First-principles data

Crystal  System  Functional  Remark  Electron barrier shift ΔΦ_e at the upper interface (nonstoichiometric minus stoichiometric) [eV]
a shorted capacitor of polar (Pca21) Hf0.5Zr0.5O2 (111) between Ru(0001) electrodes  6 cation planes thick, ordered alloy, hcp Ru strained to fit the film, abrupt single-domain model, polarization counted from cubic fluorite, with 1/2 O removed for each outermost cation at its top interface, polarized toward the top interface  PBEsol on r²SCAN+rVV10 geometries  not checked against measurements  -0.40
tetragonal-phase (P4mm) BaTiO3(001) with RuO2-terminated SrRuO3(001) top and bottom contacts shorted together  17 cation planes thick, ending in BaO, cubic perovskite SrRuO3 strained to fit the film, abrupt single-domain model, with Sr in place of all the outermost cations at its top interface, polarized away from the top interface  RPBE on r²SCAN+rVV10 geometries  not checked against measurements; sensitive to spin; a band edge may be pinned at the Fermi level; sensitive to spin in the reference capacitor  0.06
short-circuited Pt(001)/PbTiO3(001)/Pt(001) capacitor with a tetragonal P4mm film  17 cation planes thick, ending in PbO, fcc Pt strained to fit the film, single domain, with Ba in place of all the outermost cations at its top interface, polarized toward the top interface  TASK on r²SCAN+rVV10 geometries  not checked against measurements; carriers spilled into the film in r2SCAN+rVV10, so barriers and fields reflect a pinned band edge, not the interface  -1.09
shorted metal-ferroelectric-metal structure of Pca2_1 Hf0.5Zr0.5O2(001) with W(110) as top and bottom electrodes  8 cation planes thick, ordered alloy, bcc W strained to fit the film, abrupt single-domain model, polarization counted from cubic fluorite, with La in place of all the outermost cations and 1/2 O removed for each outermost cation at its top interface, polarized away from the top interface  r²SCAN+rVV10  not checked against measurements  0.64
wurtzite Al0.67Sc0.33N(0001) film sandwiched between two Al(111) electrodes under short-circuit boundary conditions  8 cation planes thick, ordered alloy with zigzag chains of the rarer cation, fcc Al strained to fit the film, abrupt single-domain model, with 1/3 F added for each outermost cation at its top interface, polarized away from the top interface  RPBE on r²SCAN+rVV10 geometries  not checked against measurements; an electrode reconstructed; an electrode reconstructed in the reference capacitor  0.68
shorted metal-ferroelectric-metal structure of Pca2_1 Hf0.5Zr0.5O2(001) with Mo(110) as top and bottom electrodes  8 cation planes thick, ordered alloy, bcc Mo strained to fit the film, abrupt single-domain model, polarization counted from cubic fluorite, with 1/2 O removed and 1/2 F added for each outermost cation at its top interface, polarized away from the top interface  TASK on r²SCAN+rVV10 geometries  not checked against measurements  -0.09
TiN/o-Hf0.5Zr0.5O2/TiN stack in short circuit ((001)-oriented Pca2_1 film, Ti-terminated (111) electrodes)  8 cation planes thick, ordered alloy, rock-salt TiN strained to fit the film, abrupt single-domain model, polarization counted from cubic fluorite, with 1/6 O removed for each outermost cation at its top interface, polarized away from the top interface  TASK on r²SCAN+rVV10 geometries  not checked against measurements; the film became distorted at an interface; the reference film became distorted at an interface  -0.05
metal-ferroelectric-metal stack of (001)-oriented Pca2_1 Hf0.5Zr0.5O2 and Si-terminated CoSi2(001) at zero bias  8 cation planes thick, ordered alloy, fluorite-type CoSi2 strained to fit the film, abrupt single-domain model, polarization counted from cubic fluorite, with 1 O removed for each outermost cation at its top interface, polarized away from the top interface  TASK on r²SCAN+rVV10 geometries  not checked against measurements; the electrode is strained by up to 5.1%  -0.02